r2SCAN+D3(BJ) run on RbVOBr4 [C2], neutral Br interstitial, 28-atom cell (remark: doubtful: differences from other cells or methods may come from unequal k-meshes, smearings or other settings) finished: highest spin magnetic moment among all atomic sites = 0.632 Bohr magnetons
r2SCAN+D3(BJ) run on monoclinic manganese cobalt oxide Mn2CoO6 [C2/m] (remark: not the ground state) finished: highest spin magnetic moment among all atomic sites = 2.689 Bohr magnetons
PBEsol+U run on monoclinic vanadium niobium oxide VNbO4 [C2/c] finished: highest spin magnetic moment among all atomic sites = 1.873 Bohr magnetons
r2SCAN+rVV10 run on hexagonal rubidium nickel bromide RbNiBr3 [P6_3/mmc], (11-20) surface plane, 10.9 Å thick (remark: not the ground state) finished: highest spin magnetic moment among all atomic sites = 1.556 Bohr magnetons
PBE0 run on triclinic Ga8Se3S5 [P1], neutral Ga vacancy (site 1 of 8), 32-site supercell finished: highest spin magnetic moment among all atomic sites = 0.115 Bohr magnetons
HSE06 run on monoclinic potassium nickel chloride KNiCl3 [C2/m] (remark: doubtful: the run may have ended in a false, metastable or unconverged electronic or spin state) finished: highest spin magnetic moment among all atomic sites = 1.492 Bohr magnetons
r2SCAN+rVV10 run on monoclinic sodium nickel lead oxide Na2NiPbO4 [P2/m] finished: highest spin magnetic moment among all atomic sites = 1.675 Bohr magnetons
HISS run on triclinic Cd2CuP2O8 [P-1], (001) surface plane, 19.5 Å thick finished: highest spin magnetic moment among all atomic sites = 0.801 Bohr magnetons
r2SCAN run on Bi2O2Se [I4/mmm], Zn substituting for Bi, 1 in 10 finished: highest spin magnetic moment among all atomic sites = 0.199 Bohr magnetons
HSE06 run on TlNiGaF6 [P312], (11-20) surface, 5.2 Å film finished: highest spin magnetic moment among all atomic sites = 1.760 Bohr magnetons
LDA run on orthorhombic chromium gallium selenide CrGaSe3 [Cmc2_1] finished: highest spin magnetic moment among all atomic sites = 3.315 Bohr magnetons
PBEsol run on trigonal barium osmium cobalt oxide BaOsCoO6 [P312], (11-20) surface plane, 7.6 Å thick finished: highest spin magnetic moment among all atomic sites = 2.249 Bohr magnetons
HSE06 run on monoclinic EuTiO3Cl [C2/m], (110) surface plane, 10.7 Å thick finished: highest spin magnetic moment among all atomic sites = 5.951 Bohr magnetons
r2SCAN+rVV10 run on monoclinic indium manganese zirconium sulfide In2MnZr2S6 [C2/m] (remark: not the ground state) finished: highest spin magnetic moment among all atomic sites = 4.434 Bohr magnetons
HSE03 run on tetragonal manganese nitride Mn3N2 [I4/mmm], substitutional Se impurity at the N site, 1/16 substitution (remark: doubtful: the result may have an error that comes from the set-up or the analysis) finished: highest spin magnetic moment among all atomic sites = 3.656 Bohr magnetons
HSE06 run on Tl4Cr2F2ICl5 [C2/m] finished: highest spin magnetic moment among all atomic sites = 3.283 Bohr magnetons